Simulation summary

According to RPBE at r²SCAN's lattice, Si_i in 4H-carborundum (4H phase, +4 charge state, C_3v configuration) has a mean separation of the defect's silicon atom from 4 neighbouring carbon atoms of 1.832 Å.